With AM05, we obtain for a neutral Ga vacancy (VGa) in Heusler LiPd2Ga (32 atoms per supercell) (remark: doubtful) an average DOS within approximately ±0.4 eV of the Fermi level of 0.295 states/eV per atom.
With rev-vdW-DF2, we obtain for a neutral Nb antisite on the W site (NbW) (next to 4 Nb and 4 W) in tetragonal NbW4 (#139) (25-atom host supercell, W-rich regime) (remark: doubtful: it includes the strain energy of another functional's geometry) a defect formation energy of 0.1 eV.